Computed values

| Formula | Space group | Theory | Resistivity times mean free path along worst axis [×10⁻¹⁶ Ω m²] |
|---|---|---|---|
| HfGaGe | Cmcm | r²SCAN | 20.0 |